DFT results

Sc₂MnFeAu₈ [No. 139] by HSEsol → net magnetization 0.67 Bohr magnetons per atom
VSe [No. 194], -2.4% (0001) biaxial strain by LDA+SOC (remark: not the ground state) → net magnetization 1.10 Bohr magnetons per atom
CrCuTe₄ [No. 10] by DFT (PBEsol) → net magnetization 0.42 Bohr magnetons per atom
Ba₂HoSbO₆ [No. 225], -3% (001) biaxial strain by DFT (PBEsol) (remark: not the ground state) → net magnetization 0.40 Bohr magnetons per atom